crystal  symmetry  method  result
tetragonal intermetallic FePt<sub>12</sub>Ga<sub>3</sub>  P4/mmm  r2SCAN meta-GGA  electrons per atom (filled shells, Fe 3d) 6.3; band centre from the Fermi level (filled shells, Fe 3d) -4.17 eV; electrons per atom (filled shells, Pt 5d) 8.9; band centre from the Fermi level (filled shells, Pt 5d) -3.51 eV; electrons per atom (filled shells, Ga 4s) 1.3; band centre from the Fermi level (filled shells, Ga 4s) -6.78 eV
tetragonal lanthanum nickel zinc silicide La<sub>2</sub>Ni<sub>4</sub>ZnSi<sub>3</sub>  P-4m2  r2SCAN meta-GGA  resistivity times mean free path along worst axis 26.1 ×10⁻¹⁶ Ω m²
BaRuSnP  P4/nmm  r²SCAN+rVV10  colour CIELAB (L*) 73; colour CIELAB (a*) 3; colour CIELAB (b*) 4; colour CIELAB (C*) 6
Ca2GaTaO6  C2/m  r²SCAN+SOC  valence spin splitting 0.00 meV; valence spin splitting coefficient α 0.00 eV Å; conduction spin splitting 0.00 meV; conduction spin splitting coefficient α 0.00 eV Å
orthorhombic intermetallic HfBi  Pmmn  r²SCAN+rVV10  reflectance (450 nm) 46 %; reflectance (550 nm) 47 %; reflectance (633 nm) 46 %; reflectance (650 nm) 46 %
monoclinic cobalt nickel boride Co<sub>3</sub>NiB<sub>4</sub>  Pm  r2SCAN meta-GGA  permittivity at 633 nm (ε1) -0.68; permittivity at 633 nm (ε2) 27
orthorhombic intermetallic Ba<sub>3</sub>Ag<sub>2</sub>In  Cmmm  r2SCAN meta-GGA  width of hyperbolic range 0.00 eV; mean interband ε2 from 800 to 2500 nm 29
monoclinic rubidium indium bromide RbIn<sub>5</sub>Br<sub>6</sub>  C2/m  HSE06 hybrid DFT  calculated least direct gap 2.19 eV; calculated band gap with spin-orbit coupling 2.12 eV
triclinic TiMnLaSrO<sub>6</sub>  P1  r²SCAN+U shifted to the HSE06 gap  refractive index at long wavelengths 2.21; electronic permittivity 4.88; refractive index at 589 nm 2.31; birefringence at long wavelengths 0.033; birefringence at 589 nm 0.041; Abbe number 13
orthorhombic Hg<sub>2</sub>RbBSe<sub>4</sub>  I222  HSE06 hybrid DFT  calculated band gap 1.42 eV
monoclinic platinum vanadium sulfide PtV<sub>2</sub>S<sub>6</sub>  C2/m  r²SCAN+rVV10  mean interband ε2 from 800 to 2500 nm 11
triclinic sodium manganese titanium sulfide NaMnTiS<sub>3</sub>  P-1  r2SCAN meta-GGA  electron density of states mass 2.3 m_e; effective density of conduction states at 300 K 8.6e+19 per cm³; distance to the next conduction band of its spin 0.15 eV; distance to the conduction bottom of the other spin 0.01 eV; hole mass 6.7 m_e; hole density of states mass 5.9 m_e
orthorhombic intermetallic La<sub>2</sub>AgSn<sub>3</sub>  Fmmm  r2SCAN meta-GGA  permittivity at 633 nm (ε1) 0.72; permittivity at 633 nm (ε2) 20
cubic intermetallic TaFe  Pm-3m  r2SCAN meta-GGA  interband ε2 (3 eV) 20; interband ε2 (5 eV) 14
monoclinic intermetallic Ag<sub>2</sub>Au<sub>8</sub>Al  C2/m  r2SCAN meta-GGA  unscreened plasma energy of free electrons 7.22 eV; least unscreened plasma energy over polarisations 6.54 eV; plasmonic quality −ε1/ε2 at 633 nm 3.1; sunlight absorbed by an opaque piece 20 %; daylight through a 10 nm film 52 %; width of hyperbolic range 0.00 eV
orthorhombic C<sub>12</sub>H<sub>8</sub>Br<sub>2</sub>O  Ccc2  r²SCAN+rVV10 shifted to the HSE06 gap  onset of direct absorption at 1 per μm 4.30 eV; calculated onset above band gap 0.11 eV; onset of direct absorption at 10 per μm 4.62 eV; direct absorption at 589 nm 0.00 per μm; efficiency of an ideal solar cell 0.5 μm thick by direct absorption 0.0 %